First-principles data

transition-state theory on ωB97M-V//r2SCAN+rVV10 run on a-HfO2 with an OH site density of 6.7 sites/nm², reaction O-[C3H9Si]* + InMe3 → O-InMe2* + [C3H9Si]Me (InMe3 = trimethylindium) at a full inhibitor layer of (dimethylamino)trimethylsilane (bound by SiMe3(NMe2) + H* → SiC3H9* + C2H7N; 2.5 per nm²), less one molecule per cell,, 1.19 nm² periodic slab, gas held at 10 Pa (remark: not checked against measurements; one patch of a glass that a learned potential made; with estimated vibrations) finished: log10 of the first-order rate constant for reaction of the adsorbed species, in s⁻¹, at 250 °C = -11.8
transition-state theory on optB88-vdW//r2SCAN+rVV10 run on bare W(110) surface, tetrakis(dimethylamido)molybdenum adsorbed on a full inhibitor layer of butanethiol (bound by BuSH → C4H9S* + ½ H2; 6.1 per nm²), less one molecule per cell,, 1.48 nm² periodic slab, gas held at 10 Pa (remark: not checked against measurements; the reference layer relaxed to a lower form; with estimated vibrations) finished: log10(equilibrium coverage) of the molecularly adsorbed species at 250 °C, as a fraction of sites and with reactions neglected = -8.0
HSE06-D3(BJ)//r2SCAN+rVV10 run on Cl-covered α-cristobalite SiO2(101) (Cl coverage 4.9 nm⁻²), reaction MoOCl4 → MoOCl4(Cl)* (in which the surface's Si-Cl bond parts, with what it took from the surface in brackets), 1.63 nm² supercell (remark: r2SCAN+rVV10 missed its lab check on barriers) finished: ΔE‡ (from the adsorbed state) = 1.51 eV, ΔE‡ relative to the separated reactants = 0.91 eV
optB88-vdW//r2SCAN+rVV10 run on bare Mo(110) surface, reaction C4H10O3P* + H2 → BuPO3H2 + H* at a full inhibitor layer of butylphosphonic acid (bound by BuPO3H2 → PC4H10O3* + ½ H2; 5.9 per nm²), 1.54 nm² supercell (remark: r2SCAN+rVV10 missed its lab check on layers' densities and losses; other bonds change too) finished: ΔE_rxn (separated reactants → adsorbed products) = 1.22 eV, reaction energy between isolated reactants and isolated products = 1.12 eV, energy cost of desorbing the volatile by-product = -0.10 eV
rev-vdW-DF2//r2SCAN+rVV10 run on rutile SnO2(110) bearing 4.7 on-top (terminal) OH and 4.7 bridging OH per square nanometre, (cyclopentadienyl)tris(dimethylamido)hafnium adsorbed, 1.29 nm² supercell (remark: not checked against measurements; an electron probably moves on adsorption; sensitive to the slab's thickness) finished: adsorption energy for molecular (undissociated) adsorption, negative if favourable = -0.84 eV
r2SCAN+rVV10 run on hydroxylated monoclinic ZrO2(-111) with 4.5 bridging OH nm⁻², reaction O-H* + Ru(cymene)(chd) → O-Ru(chd)(cymene·H)* (Ru(cymene)(chd) = (1,3-cyclohexadiene)(p-cymene)ruthenium), 1.33 nm² supercell finished: H–C bond length of the newly formed bond in the product = 1.10 Å, Ru–O bond length of the newly formed bond in the product = 2.39 Å
transition-state theory on optB88-vdW//r2SCAN+rVV10 run on bare Pt(111) surface, reaction Ru(acac)2(CO)2 → Ru(acac)2(CO)* + CO* (Ru(acac)2(CO)2 = bis(acetylacetonato)dicarbonylruthenium), 1.67 nm² periodic slab, gas held at 10 Pa (remark: r2SCAN+rVV10 missed its lab check on sticking probabilities; the adsorbed molecule has a nearly broken bond; with estimated vibrations) finished: log10 of the first-order rate constant for reaction of the adsorbed species, in s⁻¹, at 250 °C = 4.1
transition-state theory on optB88-vdW//r2SCAN+rVV10 run on AlN(0001), with NH2 on three in four of the top Al atoms and NH3 on the rest, carrying the product of Ru(PhEt)(Et-chd) → Ru(PhEt)* + Et-chd, reaction Ru(PhEt)* + H2 → Ru(H2)* + PhEt (with the co-reactant's H-H bond parted), 1.00 nm² periodic slab, gas held at 10 Pa (remark: not checked against measurements; a higher saddle may lie on the way; a lower path may exist; the polar slab has an unscreened field; the precursor's own reaction is doubtful) finished: log10 γ (γ = reaction probability per collision) at 250 °C = -8.4
transition-state theory on rev-vdW-DF2//r2SCAN+rVV10 run on clean (100) surface of TiN, reaction [C4H9S]* + AlHMe2 → Me* + [C4H9S]AlHMe (AlHMe2 = hydridodimethylaluminium) at a full inhibitor layer of butanethiol (bound by BuSH → C4H9S* + ½ H2; 5.6 per nm²), 1.78 nm² periodic slab, gas held at 10 Pa (remark: not checked against measurements; from a constrained structure, not a true saddle; in the adsorbed product the ligand only bridges to the surface; its electronic state is in doubt; other bonds change too; the reference layer relaxed to a lower form; the top may be a constrained point on the way into the layer; with estimated vibrations) finished: log10 of the net rate per site in s⁻¹ at 150 °C, ignoring competing reactions = -12.6, log10 of the net rate per site in s⁻¹ at 250 °C, ignoring competing reactions = -10.1, log10 of the net rate per site in s⁻¹ at 350 °C, ignoring competing reactions = -8.4
rev-vdW-DF2//r2SCAN+rVV10 run on bare Ru(0001) surface, reaction [C7H5O2]* + Ru(tmm)(CO)3 → [C7H5O2]Ru(tmm)(CO)2* + CO (Ru(tmm)(CO)3 = tricarbonyl(trimethylenemethane)ruthenium) at a full inhibitor layer of benzoic acid (bound by PhCOOH → C7H5O2* + ½ H2; 1.9 per nm²), 1.57 nm² supercell (remark: not checked against measurements) finished: ΔE_rxn (separated reactants → adsorbed products) = 0.84 eV, reaction energy between isolated reactants and isolated products = 1.00 eV
rev-vdW-DF2//r2SCAN+rVV10 run on a-Al2O3 with an OH site density of 7.2 sites/nm², bis(acetylacetonato)dioxomolybdenum adsorbed on a full inhibitor layer of aniline (bound by aniline + OH* → C6H6N* + H2O; 4.5 per nm²), less one molecule per cell,, 1.11 nm² supercell (remark: not checked against measurements; crowded by its periodic images; one patch of a glass that a learned potential made; the slab has a lower form) finished: adsorption energy for molecular (undissociated) adsorption, negative if favourable = -0.73 eV
rev-vdW-DF2//r2SCAN+rVV10 run on bare Cu(111) surface, reaction Cu-[C4H11Si]* + HfCl4 → Cu-HfCl3* + [C4H11Si]Cl at a full inhibitor layer of butylsilane (bound by SiH3(nBu) → SiC4H11* + ½ H2; 6.1 per nm²), less one molecule per cell,, 1.48 nm² supercell (remark: not checked against measurements; from a constrained structure, not a true saddle) finished: ΔE‡ relative to the separated reactants = 2.05 eV, ΔE‡ (from the adsorbed state) = 2.46 eV
r2SCAN+rVV10 run on amorphous Si3N4 surface with 4.3 NH2 nm⁻² and 4.3 NH nm⁻², reaction N-H* + Mn(EtCp)2 → N-Mn(EtCp)* + EtCpH (Mn(EtCp)2 = bis(ethylcyclopentadienyl)manganese), 1.16 nm² supercell (remark: not checked against measurements; its edge-sharing tetrahedra may be unusually reactive; one patch of a glass that a learned potential made; the gas's spin state is unsure; the slab has a lower form) finished: ΔE_rxn (separated reactants → adsorbed products) = -1.16 eV, reaction energy between isolated reactants and isolated products = -0.36 eV
transition-state theory on rev-vdW-DF2//r2SCAN+rVV10 run on hydroxylated wurtzite ZnO(0001), with 5.6 bridging OH per nm², reaction Mo(CO)6 → Mo(CO)5* + CO, 1.08 nm² cell, gas at 10 Pa (remark: this method missed its lab check on sticking probabilities; the polar slab has an unscreened field) finished: Arrhenius activation energy of the reaction from the adsorbed state at 250 °C = 0.88 eV, log10 of the first-order rate constant for reaction of the adsorbed species, in s⁻¹, at 250 °C = 4.6, log kb (base 10, backward reaction, s⁻¹) at 250 °C = 5.4, log10 γ (γ = reaction probability per collision) at 250 °C = -10.3
transition-state theory on r2SCAN+rVV10 run on clean NiSi(010) facet (space group No. 62 in the Pnma setting, shortest lattice vector b), reaction C4H9S* → C4H8 + SH* at a full inhibitor layer of butanethiol (bound by BuSH → C4H9S* + H*; 4.4 per nm²), 1.13 nm² supercell (remark: this method missed its lab check on layers' densities and losses; the slab has a lower form; with estimated vibrations) finished: forward activation energy from the Arrhenius equation at 250 °C = 1.38 eV, base-10 logarithm of the forward frequency factor in s⁻¹ at 250 °C = 13.5, common logarithm of the forward-reaction rate coefficient in s⁻¹ at 250 °C = 0.2, log kb (base 10, backward reaction, s⁻¹) at 250 °C = 8.8, Arrhenius-form activation energy for release of the gaseous product from the surface at 250 °C = 0.56 eV, log₁₀ of the Arrhenius prefactor for desorption of the gaseous reaction product, in s⁻¹, at 250 °C = 17.1
rev-vdW-DF2//r2SCAN+rVV10 run on bare Co(0001) surface, reaction [C4H9O3P]H* + MoCl5 → [C4H9O3P]MoCl4* + HCl at a full inhibitor layer of butylphosphonic acid (bound by BuPO3H2 → PC4H10O3* + ½ H2; 5.4 per nm²), 1.47 nm² supercell (remark: not checked against measurements; from a constrained structure, not a true saddle; the adsorbed precursor is ionized, so this holds only at about one per cell) finished: ΔE‡ (from the adsorbed state) = 5.27 eV